Simulation summary

CsPbI2Br (Pmmm), input structure in space group P21/m
functional: revPBE
remark: doubtful: it includes the strain energy of another functional's geometry
formation energy: -1.10 eV/atom

ordered Si0.25Ge0.75 (P-4m2)
functional: revPBE
formation energy: 0.02 eV/atom